1. gaseous Pd(OH)(hfac)⁻, doublet, anion of: (hexafluoroacetylacetonato)(hydroxo)palladium: ωB97X-D3(BJ) shortest central atom–ligand distance d(Pd–O) 2.007 Å, center-to-ligand d$_{max}$(Pd–O) 2.393 Å, smallest oxygen–palladium–oxygen angle 84 °, largest O–Pd–O bond angle 171 °